Simulation summary

* Ag1 Cs2 F4 Rb1 in Immm: vdW-DF3-opt2 effective mass of electrons 0.63 mₑ
* Mn1 Ta3 in Cmmm: AM05 density of states N(E) averaged over approximately EF ± 0.2 eV 0.881 states/eV per atom, average electron speed at the Fermi level 4.306 10⁵ m/s
* IBrCl2 in P-1, at 8 GPa: LDA (remark: without LO-TO splitting) maximum zone-center phonon frequency (no LO-TO splitting) 314 cm⁻¹
* Bi1 S2 Ti1 in P-6m2: r²SCAN lattice parameter along the a axis 3.438 Å, lattice constant c 8.573 Å, volumetric mass density 6.072 g/cm3, mean nearest-neighbor separation 2.555 Å, minimum first-shell distance around Bi 2.826 Å, maximum first-shell bond length around bismuth 2.826 Å